Relaxed structures from a DFT study of an extra C atom in amorphous Ta50C25N25

They can include metastable forms, forms that only their symmetry keeps from distorting, and reference structures, such as a clean host or a free molecule. Many lattices were held, and may come from another functional. Learned potentials proposed many of the starting structures, and made any amorphous part.

A cell of the glass with one added C atom (29 C, 28 N and 56 Ta atoms), relaxed in r2SCAN:
113
Lattice="11.2137 0.1837 -0.1675 0.1822 11.0135 0.0896 -0.1683 0.0916 11.1235" pbc="T T T"
C 10.187 0.227 0.039
Ta 7.097 5.264 -0.036
Ta 6.289 11.045 0.25
Ta 2.753 2.17 0.268
Ta 5.647 3.011 0.529
N 0.145 5.93 0.525
N 3.808 4.001 0.725
Ta 9.272 9.62 0.823
Ta 4.46 5.968 0.86
Ta 1.452 10.453 0.897
N 1.225 3.43 0.966
N 8.87 5.042 1.023
Ta 1.49 7.39 1.004
Ta 8.445 1.389 1.395
N 6.484 6.635 1.43
Ta 4.164 9.419 1.469
C 9.941 2.756 1.669
Ta 10.934 4.674 1.768
Ta 8.762 6.91 1.939
N 6.797 2.846 2.106
N 10.515 8.165 2.099
N 2.119 8.913 2.313
C 4.974 0.106 2.352
Ta 2.774 4.112 2.531
N 1.035 0.508 2.566
C 9.086 10.688 2.63
N 1.508 5.897 2.708
Ta 6.895 9.812 2.791
Ta 3.151 1.132 2.852
Ta 8.458 3.83 2.98
C 4.205 5.62 3.105
N 5.065 8.507 3.201
Ta 10.962 1.925 3.419
C 9.791 5.547 3.45
Ta 6.076 6.601 3.382
Ta 3.195 7.491 3.416
N 4.071 2.841 3.525
N 7.751 7.998 3.537
Ta 5.975 1.655 3.617
Ta 0.178 6.758 3.826
Ta 9.548 9.033 3.782
N 0.953 3.313 3.958
Ta 1.492 10.094 4.109
N 6.888 4.907 4.334
Ta 8.615 0.652 4.368
Ta 4.705 10.093 4.509
C 9.344 2.733 4.717
C 2.756 0.475 4.807
Ta 4.794 4.256 4.807
C 6.76 10.809 4.841
Ta 8.372 6.394 4.902
N 0.174 8.657 4.865
C 10.993 0.474 5.026
Ta 10.624 4.428 5.155
C 3.15 8.755 5.27
C 5.79 2.552 5.645
Ta 2.018 2.456 5.764
Ta 7.766 3.576 5.798
N 0.484 6.026 5.815
N 9.171 8.132 5.77
C 6.435 7.095 5.997
Ta 7.336 9.083 6.066
C 3.247 4.14 6.249
Ta 1.55 7.804 6.223
Ta 10.405 9.793 6.435
C 5.55 6.14 6.522
Ta 6.866 0.961 6.643
Ta 10.145 1.698 6.691
C 8.88 5.192 6.651
Ta 4.558 8.126 6.772
Ta 2.723 10.496 6.778
C 0.357 3.156 6.957
Ta 10.139 6.859 7.202
Ta 4.518 2.504 7.296
Ta 1.4 4.97 7.43
C 2.76 1.374 7.561
C 1.22 9.38 7.607
C 8.172 10.283 7.641
C 8.249 2.358 7.66
Ta 4.199 5.325 7.822
N 2.789 6.973 7.858
N 4.006 9.581 8.139
C 5.471 0.88 8.21
Ta 9.834 3.997 8.23
Ta 6.995 6.574 8.219
N 10.447 8.667 8.296
N 5.239 3.799 8.641
Ta 6.105 9.906 8.61
Ta 1.337 2.336 8.729
C 10.467 1.834 8.862
N 2.558 4.229 8.929
C -0.017 5.655 8.946
Ta 1.096 7.627 9.076
Ta 8.647 8.688 9.07
Ta 6.985 3.154 9.155
Ta 3.598 0.347 9.313
Ta 8.531 0.672 9.269
Ta 0.17 10.43 9.34
N 8.033 4.875 9.35
Ta 3.959 7.878 9.651
C 5.44 6.416 9.894
C 1.522 0.75 10.256
Ta 9.601 6.022 10.268
C 7.536 10.064 10.304
Ta 1.293 4.803 10.414
N 2.48 6.644 10.617
C 4.817 9.63 10.598
N 4.402 1.59 10.732
N 7.151 1.797 10.679
N 0.79 8.918 10.709
Ta 10.883 2.244 10.938
C 8.736 7.768 11.002
Ta 6.497 8.197 11.023

A cell of the glass after its guest was taken out (28 C, 28 N and 56 Ta atoms), relaxed in r2SCAN:
112
Lattice="11.2137 0.1837 -0.1675 0.1822 11.0135 0.0896 -0.1683 0.0916 11.1235" pbc="T T T"
Ta 6.54 8.238 0.046
C 10.44 11.146 0.055
Ta 6.289 11.094 0.237
Ta 2.803 2.2 0.322
Ta 5.722 3.063 0.526
N 0.17 5.97 0.513
N 3.897 3.987 0.821
Ta 9.244 9.573 0.837
N 1.251 3.473 0.936
Ta 4.439 5.972 0.889
Ta 1.314 10.502 0.91
N 8.824 5.021 1.044
Ta 1.584 7.337 1.009
Ta 8.456 1.415 1.357
N 6.448 6.562 1.436
Ta 4.175 9.449 1.548
C 9.989 2.76 1.649
Ta 10.94 4.72 1.779
Ta 8.687 6.872 1.916
N 6.807 2.787 2.117
N 10.39 8.197 2.107
N 2.181 8.943 2.227
C 4.95 0.148 2.354
Ta 2.732 4.138 2.562
C 9.06 10.717 2.596
N 0.975 0.394 2.702
N 1.468 5.938 2.749
Ta 6.845 9.771 2.778
Ta 3.083 1.103 2.909
Ta 8.46 3.788 3.004
C 4.203 5.578 3.119
N 5.027 8.488 3.247
Ta 10.98 2.004 3.292
Ta 6.051 6.604 3.41
Ta 3.161 7.413 3.399
C 9.762 5.564 3.461
N 7.754 8 3.535
Ta 5.953 1.63 3.666
N 3.826 2.822 3.753
N 0.881 3.433 3.826
Ta 0.116 6.83 3.85
Ta 9.505 9.089 3.851
Ta 1.616 9.834 4.026
Ta 8.509 0.685 4.313
N 6.877 4.87 4.325
Ta 4.675 10.081 4.549
C 9.471 2.622 4.703
C 2.64 0.411 4.827
Ta 4.769 4.279 4.808
C 6.709 10.81 4.841
Ta 8.316 6.399 4.91
N 0.105 8.799 4.957
Ta 10.628 4.411 5.144
C 3.137 8.74 5.328
Ta 2.21 2.487 5.681
C 5.752 2.542 5.681
Ta 7.796 3.469 5.761
N 0.454 6.056 5.802
N 9.123 8.126 5.783
C 6.381 7.103 5.869
Ta 7.276 9.097 6.032
C 3.294 4.259 6.278
Ta 1.501 7.831 6.277
C 5.465 6.244 6.472
C 8.908 5.109 6.607
Ta 10.279 9.748 6.635
Ta 6.837 0.937 6.662
Ta 10.236 1.648 6.658
Ta 4.544 8.216 6.818
Ta 2.587 10.562 6.816
C 0.463 3.108 6.862
Ta 10.136 6.795 7.177
Ta 4.608 2.673 7.399
Ta 1.415 4.959 7.403
C 2.9 1.456 7.473
C 8.347 2.227 7.609
C 1.111 9.347 7.668
C 8.118 10.182 7.669
Ta 7.224 5.963 7.824
Ta 4.202 5.473 7.871
N 2.723 7.03 7.93
Ta 9.899 3.938 8.208
N 3.969 9.666 8.169
C 5.54 1.018 8.303
N 5.623 4.18 8.455
N 10.303 8.547 8.466
Ta 1.413 2.349 8.66
Ta 6.084 9.995 8.651
C 10.52 1.879 8.866
N 2.669 4.196 8.891
C -0.003 5.599 8.918
Ta 8.442 8.395 9.024
Ta 7.071 3.026 9.12
Ta 1.002 7.606 9.11
Ta 8.646 0.526 9.198
Ta 3.615 0.454 9.285
Ta 0.34 10.552 9.313
N 8.217 4.659 9.384
Ta 3.807 8.029 9.755
C 5.339 6.66 9.922
C 1.572 0.826 10.307
Ta 9.655 5.929 10.269
C 7.563 10.01 10.31
Ta 1.324 4.776 10.367
N 2.491 6.575 10.63
C 4.731 9.762 10.639
N 4.453 1.687 10.74
N 7.247 1.784 10.681
N 1.113 8.967 10.65
Ta 6.924 5.575 10.835
Ta 10.931 2.261 10.906
C 8.478 7.576 10.965

A cell of the glass after its guest was taken out (28 C, 28 N and 56 Ta atoms), relaxed in r2SCAN:
112
Lattice="11.2137 0.1837 -0.1675 0.1822 11.0135 0.0896 -0.1683 0.0916 11.1235" pbc="T T T"
C 10.22 0.2 -0.012
Ta 7.126 5.254 -0.025
Ta 6.276 11.055 0.231
Ta 2.746 2.164 0.285
Ta 5.657 3.007 0.492
N 0.159 5.967 0.519
N 3.826 3.978 0.726
Ta 9.236 9.649 0.848
N 1.224 3.452 0.941
Ta 4.477 5.938 0.852
Ta 1.3 10.502 0.893
N 8.898 5.076 1.022
Ta 1.584 7.345 0.997
Ta 8.402 1.438 1.371
N 6.506 6.622 1.437
Ta 4.219 9.404 1.502
C 9.966 2.773 1.656
Ta 10.952 4.718 1.789
Ta 8.799 6.95 1.956
N 6.783 2.862 2.09
N 10.511 8.262 2.132
N 2.229 8.943 2.192
C 4.954 0.111 2.361
Ta 2.759 4.116 2.528
C 9.092 10.782 2.642
N 0.971 0.38 2.693
N 1.494 5.909 2.723
Ta 6.88 9.809 2.81
Ta 3.104 1.104 2.872
Ta 8.46 3.766 3.035
C 4.233 5.561 3.095
N 5.076 8.484 3.219
Ta 10.949 1.97 3.29
Ta 6.082 6.607 3.374
Ta 3.203 7.414 3.376
C 9.775 5.561 3.464
N 7.756 8.014 3.547
Ta 5.947 1.662 3.626
N 3.928 2.813 3.649
N 0.889 3.379 3.829
Ta 0.166 6.846 3.821
Ta 9.521 9.112 3.836
Ta 1.642 9.821 3.998
N 6.891 4.905 4.331
Ta 8.508 0.72 4.356
Ta 4.708 10.076 4.529
C 9.466 2.645 4.714
C 2.689 0.402 4.789
Ta 4.78 4.259 4.81
Ta 8.364 6.394 4.905
N 0.135 8.804 4.936
C 6.724 10.82 4.857
Ta 10.657 4.42 5.13
C 3.164 8.708 5.28
Ta 2.103 2.474 5.704
C 5.8 2.573 5.666
Ta 7.804 3.53 5.768
N 0.444 6.071 5.801
N 9.15 8.138 5.778
C 6.426 7.089 6.013
Ta 7.303 9.074 6.076
Ta 1.532 7.811 6.246
C 3.265 4.178 6.267
C 8.883 5.184 6.631
C 5.549 6.139 6.555
Ta 10.357 9.783 6.555
Ta 6.85 0.953 6.67
Ta 10.164 1.673 6.708
Ta 4.528 8.117 6.787
Ta 2.645 10.507 6.766
C 0.399 3.126 6.899
Ta 10.126 6.838 7.195
Ta 4.529 2.522 7.317
Ta 1.406 4.971 7.393
C 2.777 1.387 7.503
C 8.28 2.326 7.641
C 1.176 9.343 7.627
C 8.148 10.275 7.654
Ta 4.211 5.329 7.864
N 2.778 6.957 7.875
C 5.46 0.874 8.216
Ta 9.842 3.999 8.192
Ta 6.99 6.581 8.235
N 3.959 9.581 8.151
N 10.441 8.624 8.382
Ta 6.08 9.895 8.625
Ta 1.35 2.356 8.675
N 5.242 3.794 8.696
C 10.479 1.865 8.863
N 2.552 4.208 8.914
C -0.02 5.646 8.929
Ta 7.014 3.162 9.146
Ta 1.082 7.614 9.089
Ta 8.618 8.684 9.072
Ta 3.582 0.358 9.281
Ta 8.545 0.659 9.252
N 8.063 4.877 9.348
Ta 0.238 10.484 9.317
Ta 3.953 7.868 9.661
C 5.445 6.409 9.907
C 1.523 0.783 10.255
Ta 9.598 6.049 10.273
C 7.524 10.064 10.31
Ta 1.28 4.788 10.389
N 7.152 1.792 10.641
N 2.505 6.593 10.606
C 4.797 9.625 10.614
N 4.384 1.573 10.738
N 1.004 8.947 10.679
Ta 10.89 2.268 10.906
C 8.752 7.802 11.024
Ta 6.496 8.185 11.034

A cell of the glass with one added C atom (29 C, 28 N and 56 Ta atoms), relaxed in r2SCAN:
113
Lattice="11.2137 0.1837 -0.1675 0.1822 11.0135 0.0896 -0.1683 0.0916 11.1235" pbc="T T T"
C 10.19 0.264 0.031
Ta 7.125 5.292 -0.047
Ta 6.297 11.074 0.238
Ta 2.774 2.198 0.257
Ta 5.681 3.037 0.513
N 0.182 5.937 0.56
N 3.846 4.013 0.732
Ta 4.494 5.983 0.837
Ta 9.261 9.66 0.811
N 1.246 3.455 0.902
Ta 1.438 10.503 0.882
N 8.903 5.052 1.007
Ta 1.513 7.405 0.967
Ta 8.44 1.422 1.396
N 6.509 6.669 1.408
Ta 4.176 9.46 1.452
C 9.958 2.768 1.686
Ta 10.995 4.646 1.847
Ta 8.776 6.915 1.925
N 6.798 2.862 2.112
N 10.483 8.199 2.1
C 4.956 0.146 2.336
N 2.158 8.943 2.265
Ta 2.791 4.141 2.546
N 0.994 0.457 2.587
C 9.072 10.713 2.629
N 1.572 6.019 2.724
Ta 6.884 9.834 2.782
Ta 3.101 1.169 2.865
Ta 8.459 3.897 2.962
C 4.241 5.63 3.096
N 5.088 8.53 3.176
Ta 10.946 1.917 3.411
C 9.789 5.597 3.447
Ta 6.116 6.609 3.362
Ta 3.231 7.504 3.383
N 7.753 8.019 3.532
Ta 5.959 1.675 3.612
N 4.057 2.854 3.559
C 0.983 3.358 3.831
Ta 0.187 6.806 3.826
Ta 9.525 9.054 3.773
Ta 1.547 9.98 4.043
N 6.911 4.919 4.331
Ta 8.607 0.661 4.372
Ta 4.697 10.118 4.48
C 9.343 2.759 4.691
C 2.691 0.47 4.787
Ta 4.818 4.281 4.814
C 6.746 10.839 4.829
Ta 8.382 6.42 4.915
N 0.146 8.715 4.866
N 10.858 0.476 5.003
Ta 10.671 4.448 5.1
C 3.16 8.756 5.249
C 5.808 2.586 5.65
Ta 2.067 2.542 5.698
Ta 7.791 3.597 5.795
N 0.497 6.071 5.802
N 9.166 8.161 5.769
C 6.448 7.111 5.985
Ta 7.323 9.114 6.049
Ta 1.54 7.862 6.23
C 3.272 4.194 6.251
Ta 10.348 9.847 6.429
C 5.568 6.157 6.521
Ta 6.87 0.985 6.632
C 8.934 5.204 6.627
Ta 10.136 1.714 6.688
Ta 4.563 8.141 6.751
Ta 2.773 10.523 6.761
C 0.382 3.174 6.919
Ta 10.16 6.895 7.193
Ta 4.537 2.531 7.3
Ta 1.416 5.004 7.414
C 2.774 1.405 7.531
C 1.213 9.467 7.562
C 8.177 10.306 7.634
C 8.274 2.378 7.652
Ta 4.218 5.348 7.828
N 2.799 7.009 7.841
N 4.03 9.602 8.126
C 5.476 0.901 8.199
Ta 9.861 4.021 8.22
Ta 6.991 6.626 8.22
N 10.466 8.712 8.286
N 5.265 3.824 8.642
Ta 6.121 9.93 8.598
Ta 1.358 2.362 8.695
C 10.488 1.853 8.836
N 2.578 4.269 8.92
C -0.003 5.702 8.934
Ta 1.109 7.668 9.058
Ta 8.666 8.725 9.062
Ta 7.018 3.197 9.15
Ta 3.608 0.37 9.312
Ta 8.535 0.705 9.259
N 8.065 4.92 9.334
Ta 0.172 10.475 9.315
Ta 3.977 7.902 9.631
C 5.46 6.443 9.884
C 1.532 0.787 10.232
Ta 9.631 6.046 10.286
C 7.548 10.096 10.294
Ta 1.287 4.836 10.384
N 2.498 6.672 10.596
C 4.829 9.653 10.585
N 4.421 1.616 10.718
N 7.166 1.825 10.667
N 0.808 8.955 10.698
Ta 10.89 2.28 10.916
C 8.758 7.796 10.987
Ta 6.513 8.23 11.008

A cell of the glass after its guest was taken out (28 C, 28 N and 56 Ta atoms), relaxed in r2SCAN:
112
Lattice="11.2137 0.1837 -0.1675 0.1822 11.0135 0.0896 -0.1683 0.0916 11.1235" pbc="T T T"
Ta 7.114 5.283 -0.055
C 10.183 0.293 0.051
Ta 2.771 2.222 0.237
Ta 6.308 11.08 0.253
Ta 5.684 3.031 0.527
N 0.15 5.994 0.492
N 3.847 4.023 0.71
Ta 4.497 6 0.838
Ta 9.343 9.633 0.82
Ta 1.473 10.508 0.909
N 1.25 3.47 0.972
N 8.873 5.038 0.998
Ta 1.49 7.436 0.964
Ta 8.546 1.403 1.354
N 6.502 6.655 1.42
Ta 4.169 9.47 1.456
Ta 10.919 4.712 1.746
C 10.018 2.769 1.752
Ta 8.753 6.903 1.921
N 6.822 2.865 2.109
N 10.483 8.181 2.089
C 4.964 0.142 2.321
N 2.144 8.941 2.283
Ta 2.793 4.16 2.472
N 0.984 0.503 2.588
C 9.055 10.672 2.61
N 1.539 5.921 2.703
Ta 6.897 9.836 2.778
Ta 3.099 1.191 2.875
Ta 8.483 3.847 2.971
C 4.238 5.648 3.093
N 5.072 8.531 3.178
C 9.798 5.567 3.435
Ta 6.098 6.616 3.384
Ta 3.22 7.511 3.388
N 4.059 2.878 3.53
N 7.743 8.017 3.52
Ta 5.971 1.68 3.601
Ta 11.101 1.982 3.558
Ta 0.187 6.769 3.823
Ta 9.532 9.03 3.771
Ta 1.546 10 4.037
Ta 8.629 0.677 4.328
N 6.901 4.915 4.327
Ta 4.698 10.125 4.473
C 9.348 2.75 4.734
C 2.678 0.474 4.792
Ta 4.798 4.271 4.789
C 6.762 10.835 4.811
Ta 8.383 6.419 4.882
N 0.156 8.701 4.852
N 10.869 0.489 4.965
Ta 10.597 4.485 5.183
C 3.155 8.758 5.242
C 5.795 2.571 5.639
Ta 2.088 2.453 5.761
Ta 7.769 3.594 5.794
N 0.514 6.068 5.798
N 9.159 8.167 5.761
C 6.438 7.108 5.985
Ta 7.315 9.105 6.049
C 3.265 4.171 6.239
Ta 1.54 7.868 6.227
Ta 10.349 9.85 6.421
C 5.556 6.159 6.525
Ta 6.881 0.966 6.62
C 8.948 5.184 6.604
Ta 10.142 1.73 6.666
Ta 4.558 8.145 6.757
Ta 2.796 10.507 6.754
C 0.395 3.187 6.939
Ta 10.142 6.904 7.189
Ta 4.551 2.522 7.298
Ta 1.423 4.997 7.395
C 2.777 1.392 7.549
C 8.271 2.367 7.641
C 1.208 9.483 7.553
C 8.161 10.296 7.637
Ta 4.207 5.343 7.823
N 2.796 7.012 7.847
N 4.032 9.598 8.146
C 5.486 0.901 8.201
Ta 9.86 3.997 8.227
Ta 6.961 6.633 8.236
N 10.462 8.722 8.281
N 5.262 3.829 8.636
Ta 6.121 9.931 8.608
Ta 1.361 2.363 8.71
C 10.497 1.85 8.845
N 2.549 4.242 8.929
C -0.004 5.692 8.91
Ta 7.006 3.173 9.146
Ta 1.106 7.672 9.052
Ta 8.655 8.723 9.061
Ta 8.546 0.708 9.248
Ta 3.602 0.369 9.325
N 8.036 4.905 9.321
Ta 0.154 10.481 9.332
Ta 3.972 7.914 9.641
C 5.442 6.442 9.897
C 1.542 0.778 10.246
Ta 9.602 6.056 10.23
C 7.56 10.099 10.309
Ta 1.279 4.868 10.402
N 2.497 6.681 10.609
C 4.841 9.665 10.593
N 4.426 1.624 10.714
N 7.19 1.828 10.693
N 0.784 8.969 10.7
Ta 10.912 2.301 10.941
C 8.736 7.784 10.989
Ta 6.518 8.237 11.023

A cell of the glass with one added C atom (29 C, 28 N and 56 Ta atoms), relaxed in r2SCAN:
113
Lattice="10.9231 0.0665 -0.241 0.0669 10.9614 -0.185 -0.2429 -0.1852 11.2615" pbc="T T T"
C 10.827 10.851 -0.372
Ta 9.978 6.769 -0.166
C 0.926 8.216 -0.155
N 8.821 8.776 -0.053
Ta 7.981 10.798 -0.101
C 8.736 1.81 0.018
N 5.914 10.279 0.105
Ta 5.204 1.415 0.227
N 8.217 5.708 0.303
Ta 4.365 4.249 0.361
Ta 2.034 6.419 0.439
Ta 4.88 8.133 0.473
N 6.097 3.15 1.03
C 5.628 6.087 1.035
Ta 10.432 9.192 1.213
Ta 2.311 9.47 1.154
Ta 10.463 1.531 1.374
Ta 7.595 7.556 1.397
Ta 2.347 2.081 1.512
C 9.269 3.621 1.744
Ta 7.738 2.12 1.833
Ta 0.361 4.549 1.826
C 2.593 4.616 1.788
C 3.2 7.618 1.843
C 0.078 6.791 1.927
N 4.289 1.123 2.023
Ta 7.209 4.851 2.039
Ta 5.89 10.683 2.186
N 5.975 8.605 2.352
Ta 4.237 5.821 2.627
N 8.896 8.638 2.664
N 0.788 2.752 2.834
C 9.434 4.58 2.802
C 1.532 0.189 2.878
C 0.197 10.789 2.867
Ta 5.141 2.931 2.989
Ta 8.972 10.696 3.247
N 7.435 6.56 3.333
Ta 1.572 7.045 3.326
Ta 9.554 6.614 3.352
Ta 4.166 8.651 3.562
Ta 3.348 0.79 3.838
C 7.045 3.664 3.918
Ta 2.206 3.942 3.896
N 6.986 10.591 3.907
C 9.121 1.746 3.998
N 4.238 4.365 4.154
Ta 7.304 8.488 4.204
Ta 1.467 9.604 4.365
Ta 0.328 1.56 4.527
Ta 7.081 1.646 4.688
Ta 9.008 3.774 4.796
N 4.968 1.669 4.873
C 0.116 7.785 4.913
N 2.668 7.786 4.965
Ta 6.838 5.633 5.096
C 3.392 10.267 5.093
C 9.593 7.984 5.169
C 8.965 9.453 5.238
N 2.313 2.138 5.414
Ta 3.877 6.119 5.38
Ta 5.509 10.518 5.404
N 2.426 4.725 5.905
N 0.385 0.015 6.028
Ta 4.213 3.287 5.999
N 10.442 2.62 6.074
C 7.186 7.423 6.116
Ta 9.328 0.791 6.397
Ta 1.282 6.561 6.433
Ta 10.777 9.203 6.409
C 7.18 0.502 6.579
N 8.092 4.662 6.65
N 5.339 5.105 6.554
Ta 3.455 8.807 6.606
Ta 2.187 0.424 6.786
Ta 9.026 6.617 6.927
Ta 1.371 3.416 7.047
N -0.101 5.115 6.998
Ta 7.578 9.374 7.067
N 5.392 9.279 7.171
N 5.355 2.488 7.477
Ta 5.516 7.133 7.534
C 3.164 6.936 7.601
Ta 9.482 3.504 7.689
N 9.721 10.486 7.891
Ta 6.527 4.069 8.051
C 0.295 7.654 8.064
N 2.804 10.017 8.167
N 1.781 1.734 8.347
Ta 6.558 1.096 8.485
N 2.037 4.285 8.815
Ta 3.747 2.82 8.885
C 7.915 2.662 8.963
Ta 0.139 5.594 9.064
C 9.205 6.806 9.068
N 7.038 10.103 9.111
Ta 3.343 5.769 9.315
Ta 2.029 8.242 9.327
Ta 10.214 8.995 9.328
Ta 4.89 9.645 9.328
N 4.624 0.847 9.424
Ta 9.507 1.105 9.494
Ta 7.546 8.038 9.514
C 4.956 4.331 9.586
C 5.308 7.524 9.657
Ta 2.473 0.406 9.942
Ta 0.862 2.894 10.149
Ta 6.27 5.75 10.384
C 3.196 9.48 10.707
Ta 8.873 3.727 10.759
C 3.012 2.342 10.896
C 0.035 4.715 11.004
C 0.57 0.722 11.095

A cell of the glass with one added C atom (29 C, 28 N and 56 Ta atoms), relaxed in r2SCAN:
113
Lattice="11.3473 -0.2219 0.231 -0.2221 11.0636 -0.0803 0.2305 -0.0804 10.8568" pbc="T T T"
Ta 1.271 8.052 0.139
Ta 5.81 3.177 0.229
C 4.108 10.531 0.169
N 10.406 0.652 0.257
Ta 10.083 6.627 0.343
C 7.978 2.362 0.444
N 4.748 4.996 0.721
Ta 7.708 8.93 0.787
Ta 2.968 6.037 0.915
Ta 6.624 5.985 0.871
Ta 10.564 9.653 1.039
C 0.644 5.996 1.108
Ta 2.257 10.378 1.184
C 8.662 5.185 1.272
C 3.226 8.205 1.251
Ta 8.696 0.658 1.526
Ta 0.313 1.763 1.521
N 4.227 2.544 1.489
N 5.927 7.889 1.541
C 9.287 8.029 2.051
C 0.863 9.023 2.083
Ta 4.956 9.73 2.091
Ta 10.449 4.239 2.253
Ta 7.633 3.411 2.388
N 7.144 10.388 2.44
N 1.755 0.796 2.618
Ta 4.682 4.282 2.693
C 10.387 -0.01 2.813
C 6.508 5.391 2.949
Ta 1.606 4.842 2.966
Ta 11.1 7.14 2.969
C 3.554 6.121 3.121
N 5.053 0.463 3.218
Ta 3.468 1.627 3.156
N 0.264 3.123 3.241
Ta 8.446 6.225 3.218
Ta 2.59 8.002 3.22
Ta 5.527 7.186 3.595
Ta 8.693 9.584 3.634
Ta 0.43 10.425 3.68
N 9.05 4.08 3.78
N 6.055 2.986 3.906
Ta 6.921 0.986 3.961
N 2.984 3.475 4.052
N 1.2 6.559 4.113
N 7.475 7.956 4.122
Ta 10.034 1.64 4.242
C 4.21 8.941 4.254
N 9.861 6.653 4.699
Ta 6.652 4.722 4.988
N 0.259 0.941 5.11
Ta 4.673 -0.103 5.212
C 8.613 0.137 5.215
Ta 1.112 2.967 5.296
C 4.754 5.314 5.419
Ta 2.737 5.588 5.366
C 5.069 8.76 5.443
Ta 0.058 7.673 5.537
Ta 4.363 3.031 5.655
Ta 9.528 4.767 5.661
C 6.168 1.22 6.043
Ta 8.284 7.481 5.985
C 0.802 9.677 5.989
N 10.328 2.838 6.063
N 7.834 3.523 6.059
Ta 2.78 8.986 6.139
Ta 10.077 10.212 6.244
Ta 1.927 0.617 6.436
Ta 6.926 10.183 6.354
Ta 5.159 7.011 6.647
Ta 8.329 1.708 6.688
C 1.143 4.754 6.667
N 2.925 7.073 6.659
C 11.371 5.436 6.859
C 7.001 5.829 6.947
C 3.55 10.71 7.056
C 9.959 8.271 7.224
C 8.405 5.766 7.369
N 7.083 8.447 7.463
C 1.071 2.153 7.569
Ta 4.979 1.236 7.813
C 4.768 3.526 7.83
Ta 2.6 3.613 7.874
Ta 6.881 3.899 7.88
Ta 10.882 3.335 8.014
N 7.707 0.174 8.176
Ta 10.188 6.441 8.299
Ta 0.284 9.352 8.355
N 10.263 10.764 8.403
N 8.775 2.832 8.488
Ta 8.601 9.399 8.635
Ta 2.719 6.946 8.654
C 4.887 6.973 8.77
Ta 6.999 6.82 8.88
Ta 3.042 10.09 9.016
N 0.572 7.357 9.194
Ta 0.772 1.028 9.334
Ta 4.73 4.958 9.462
Ta 9.18 1.084 9.555
N 10.658 4.773 9.647
N 2.634 5.044 9.626
N 5.619 1.631 9.776
C 6.952 4.767 9.857
C 8.818 7.554 9.917
Ta 6.014 10.807 9.859
C 1.245 10.06 10.229
Ta 8.824 3.967 10.345
C 9.771 8.584 10.298
Ta 0.925 4.243 10.461
Ta 4.815 8.217 10.517
N 7.96 10.583 10.491
Ta 3.683 1.488 10.74
N 1.784 2.344 10.672
